N12 predicts that Cl incorporated on the S sublattice (ClS) in AgBiSBr₂ (space group Cmcm) (1 out of 6) (remark: doubtful: it includes the strain energy of another functional's geometry) has a ΔE_sub of 0.05 eV.
HSE06 gives Te incorporated on the S sublattice (TeS) (site 3 of 3) in wurtzite-stannite Cu₂HgSiS₄ (1 out of 16) a ΔE_sub of 0.91 eV.
SevenNet-0 (machine-learned potential) gives Br incorporated on the S sublattice (BrS) in Cd₃STe₂ (space group Imm2) (1 out of 5) a ΔE_sub of -0.42 eV.
vdW-DF2 gives Pb incorporated on the In sublattice (PbIn) (next to 9 In) in Co-In compound CoIn₈ (space group P31m) (1 out of 24) (remark: doubtful: it includes the strain energy of another functional's geometry) a ΔE_sub of -0.06 eV.